DFT results

Formula  System  Method  Remark  Number of free charge carriers in the host bands per impurity atom
MgZnO2 (Pmc21) with Hf on 6.25% of the Zn sites (1.3×10²¹ cm⁻³)  ordered alloy, periodic array of neutral dopants, at the undoped r2SCAN lattice, no spin-orbit coupling  HSE06 on r2SCAN geometries  not checked against measurements; one dopant per cell can't show mixed charge states  0.00
β-Ga2O3 (C2/m) with Se on 1.11% of the O sites (6.3×10²⁰ cm⁻³)  periodic array of neutral dopants, site beside 3 Ga (1 of them tetrahedral), at the undoped r2SCAN lattice, no spin-orbit coupling  TASK on r2SCAN geometries  not checked against measurements  0.00